Computed values

- alpha-gallium oxide in No. 167, sodium substitutional on gallium, charge -2: HSE06 on-site force constant of Na along the softest direction 7.0 eV/Å², intermediate principal value of the onsite force-constant tensor Φii of the sodium atom 10.9 eV/Å², largest eigenvalue of the on-site force-constant matrix of Na 10.9 eV/Å²
- wz-Al₀.₆₇Sc₀.₃₃N containing compensating V_cation (2.08% of cation sites) and V_N (2.08% of N sites), stress-free, one quasi-random Al31Sc16N47 cell, single domain: r2SCAN+rVV10 piezoelectric tensor element e33 2.62 C m⁻², piezoelectric tensor element e31 -0.67 C m⁻², piezoelectric tensor element e15 -0.21 C m⁻², effective piezoelectric stress coefficient e31,f of a clamped film -2.47 C m⁻²
- amorphous InGaZnO_x (In/Ga/Zn molar ratio 2/1/3), O atom (bonded to 2 In and 1 Ga; 2.78 Å from the defect) at an O vacancy holding one H (charge +1; as H on metal; the missing O was bonded to 2 In, 1 Ga and 1 Zn; nearest metals In at 2.1 Å, In at 2.3 Å, Ga at 2.3 Å, Zn at 3.0 Å and Zn at 3.4 Å): r2SCAN (remark: not checked against measurements; a learned potential made the glass; without the cell's charged background, about 0.2 eV higher per unit of positive charge; with the core hole its sign may differ) O 1s binding energy shift in the initial-state approximation, relative to the O mean in the pristine film 0.23 eV, defect-induced initial-state shift in the O 1s binding energy of the same atom 0.18 eV
- titanium nitride in No. 225, Co impurity, rich limits set by the pure elements or spontaneous vacancies, ignoring other compounds: RPBE on r2SCAN geometries (remark: the same calculation in r2SCAN missed its lab check) equilibrium activation energy Q for diffusion via Ti vacancies in the Ti-rich limit, measured from its lowest-energy site 4.48 eV, Ti-rich equilibrium activation enthalpy of diffusion via V_N, with its most stable site as the zero of energy 2.38 eV, N-rich equilibrium activation enthalpy of diffusion via V_Ti, with its most stable site as the zero of energy 2.72 eV, equilibrium activation energy Q for diffusion via N vacancies in the N-rich limit, measured from its lowest-energy site 7.68 eV
- the reaction CH2CCHCC* → CHCCHCC* + H* on Al/Rh-terminated RhAl(110): harmonic transition-state theory on r2SCAN+rVV10//rev-vdW-DF2 (remark: the same calculation in rev-vdW-DF2 missed its lab check on barriers) decadic logarithm of the forward rate coefficient in s⁻¹ at 200 °C 9.9, decadic logarithm of the forward rate coefficient in s⁻¹ at 300 °C 10.6, decadic logarithm of the forward rate coefficient in s⁻¹ at 400 °C 11.1, log10(k_rev/s⁻¹) at 300 °C, per site at unit coverages 6.7
- the aqueous equilibrium [MoO2(OH)2(H2O)] + C4H6O6 ⇌ [MoO2(C4H5O6)(OH)(H2O)] + H2O, ligand, in any protonation state: L-tartrate: ωB97M-V/SMD//B3LYP-D4 with 12 explicit outer waters (remark: not checked against measurements, and ωB97M-V/SMD's mean absolute error on binding constants is 1.8 log units) log_10 K (25 °C) 7.4, standard Gibbs free energy of reaction at 25 °C -42.3 kJ/mol
- C1 (CaF2-type) CoSi₂ with Ta substituted on Si sites at the Σ11 (113)[11̄0] symmetric tilt grain boundary, one solute atom per 0.94 nm²: RPBE (remark: not checked against measurements; the fracture surfaces are metastable) change in ideal work of separation per segregant atom, Rice-Wang thermodynamic model, segregant remaining at its as-fractured site (negative if embrittling) 0.36 eV
- O dangling bond (back-bonded to two Al atoms) with added H near the amorphous Al₂O₃/monolayer MoS₂ interface, 1.7 Å into the amorphous Al2O3 from interface 1: HSE06+D3(BJ) (remark: one site in one model; a lower structure may be missing; not checked against measurements) passivation reaction energy (negative if exothermic) exchanging atoms with H2 molecules (Fermi level at mid-gap of monolayer MoS2) -2.38 eV
- H/Si(001)-(2×1) (fully covered apart from the reacting sites), band of the symmetric Ge-H stretch of GeH3 bonded to Ge (one mode per cell) at the reacting site before the step GeH3* → GeH* + H2(g) (at the two atoms of one dimer (Ge-GeH3 and Ge-H)), 2.4 nm² cell: rev-vdW-DF2 (remark: not checked against measurements) absolute IR intensity A per cell (E-field perpendicular to the surface) 36 km/mol
- tin-doped GaAs (F-43m) with a dopant concentration of 3.4×10²⁰ atoms/cm³ (1.56% of the gallium replaced), periodic array of neutral dopants, at the undoped r2SCAN lattice: r2SCAN (remark: the same calculation in HSE06 missed its lab check) [m_opt(SOC) − m_opt(no SOC)]/m_opt(no SOC) for the rigid-band pristine host with the same number of electrons 1 %
- zinc blende Al0.83Sc0.17N with Ga on 16.7% of the cation sites, stress-free, one quasi-random Al32Sc8Ga8N48 cell: r2SCAN (remark: not checked against measurements) total energy relative to the wurtzite structure 66.4 meV per formula unit
- a-In-Zn-O (cation ratio In:Zn = 1:3), O atom (bonded to 4 Zn; 3.74 Å from the defect) at interstitial H (charge -1; as a hydroxyl; nearest metals In at 2.4 Å, Zn at 2.5 Å, Zn at 2.6 Å, Zn at 2.8 Å and Zn at 2.9 Å): r2SCAN (remark: such values missed their lab check; a learned potential made the glass; it may ionize in a larger cell; metals trap two of the electrons, and in HSE06 such forms are almost never as stable as charge +1; includes a lasting rearrangement of the glass) oxygen-17 quadrupolar coupling C_Q -2.30 MHz, asymmetry parameter η of the electric field gradient tensor 0.76
- isolated In⁰–Sn⁰ atom pair, lowest electronic state found, relative to the separate atoms: scalar-relativistic Hartree-Fock (remark: not checked against measurements) interatomic potential at 0.8 Å 700.2 eV, interatomic potential at 0.9 Å 446.9 eV, interatomic potential at 1 Å 290.7 eV, interatomic potential at 1.1 Å 187.7 eV, interatomic potential at 1.2 Å 120.9 eV, interatomic potential at 1.3 Å 78.44 eV
- wurtzite GaN containing 8.33 at.% neodymium relative to total cations, stress-free, one quasi-random Ga44Nd4N48 cell, lowest unconstrained path found for polarization reversal in 48 formula units: r2SCAN (remark: not checked against measurements) polarization reversal barrier 88.0 meV per formula unit
- gaseous MoFCl4, name: tetrachlorofluoromolybdenum: ωB97M-V//ωB97X-D3(BJ) (remark: not checked against measurements) adiabatic ionization potential 9.55 eV, vertical electron affinity (VEA) 3.85 eV, adiabatic electron affinity (AEA) 4.24 eV, anion VDE 4.48 eV
- amorphous phase of InGaZnO₄ (3 K/ps quench), O atom (neighbours Ga at 1.85 Å (which has 4 O), In at 2.02 Å (5 O), In at 2.13 Å (5 O)), defect-free, quenched sample 8: HSE06 ΔSCF on r2SCAN geometries (remark: not checked against measurements; a learned potential made the glass) O 1s binding energy relative to the average for oxygen in the defect-free film 0.37 eV
- α-alumina in No. 167, silicon substitutional on oxygen, charge +4, Si relaxed off the site, like an interstitial beside a vacancy, no free-carrier scattering, 1e20 defects/cm³: PBEsol (partly with r2SCAN force constants) + T-matrix and Boltzmann transport (remark: the same calculation in r2SCAN missed its lab check on dopants that give free carriers; the defect's scattering is probably a little low) lattice thermal conductivity perpendicular to the c axis at room temperature 23.3 W m⁻¹ K⁻¹, lattice contribution to the thermal conductivity in the c direction at room temperature 23.5 W m⁻¹ K⁻¹
- I atom loss from gaseous SiBrI₂ to form SiBrI: PBE0-D3(BJ)//ωB97X-D3(BJ) (remark: not checked against measurements) BDE at 0 K 1.72 eV
- gaseous CH3, 10 Pa in 100 Pa of N2: unimolecular rate theory on CCSD(T)//PBE0-D3(BJ) (remark: the same calculation in ωB97M-V missed its lab check on main-group rates) upper bound on the total one-step unimolecular decomposition rate constant, as log10(k/s⁻¹), at 100 °C -52.5, upper bound on the total one-step unimolecular decomposition rate constant, as log10(k/s⁻¹), at 200 °C -39.1, upper bound on the total one-step unimolecular decomposition rate constant, as log10(k/s⁻¹), at 300 °C -30.3, upper bound on the total one-step unimolecular decomposition rate constant, as log10(k/s⁻¹), at 400 °C -24.2
- zb-ZnO:Li,In with Li on 4.17% and In on 4.17% of cation sites, stress-free, one quasi-random Zn44Li2In2O48 cell: r2SCAN+rVV10 (remark: the same calculation in HSE06 missed its lab check) calculated energy band gap (counting any defect levels) 0.9 eV
- amorphous In-Ga oxide (In:Ga = 3:1), O atom (bonded to 1 In and 2 Ga; 2.91 Å from the defect) at an O vacancy (charge +2; the missing O was bonded to 1 In and 2 Ga; nearest metals Ga at 2.1 Å, In at 2.3 Å, Ga at 2.8 Å, In at 3.4 Å and Ga at 3.4 Å): LAK on r2SCAN geometries (remark: such values missed their lab check; a learned potential made the glass; includes a lasting rearrangement of the glass; the sign means little, as η is near 1) oxygen-17 quadrupolar coupling C_Q -4.45 MHz
- 1T-HfS₂ monolayer, free-standing, with one top-side S point vacancy and one Sn atom, where it lands from above, in a periodic sheet of 47 atoms: r2SCAN+rVV10 (remark: the spin state depends on the k-mesh) absolute HOMO level on the vacuum scale, atom side -4.96 eV, ε_LUMO relative to E_vac on the atom's side -4.86 eV
- polar orthorhombic (Pca21) Hf₀.₅Zr₀.₅O₂ with Ti on 12.5% of the cation sites, stress-free, one quasi-random Hf14Zr14Ti4O64 cell, single domain, axis 1 the long one and 3 along the polarization as counted from fluorite: PBEsol (remark: not checked against measurements; functionals disagree widely) piezoelectric strain coefficient d33,f of a laterally clamped film, along c -5.93 pm/V
- a-Ga-Zn-O (cation ratio Ga:Zn = 1:1), Ga atom (bonded to 4 O; 3.66 Å from the defect) at interstitial H (charge -1; as H on metal; nearest metals Zn at 1.6 Å, Ga at 2.2 Å, Ga at 2.4 Å, Ga at 2.9 Å and Ga at 3.0 Å): r2SCAN (remark: not checked against measurements; a learned potential made the glass; usually not the lowest form at this charge; without the cell's charged background, about 0.2 eV higher per unit of positive charge; with the core hole its sign may differ) Ga 1s binding energy shift in the initial-state approximation, relative to the Ga mean in the pristine film -0.13 eV, defect-induced initial-state shift in the Ga 1s binding energy of the same atom -0.03 eV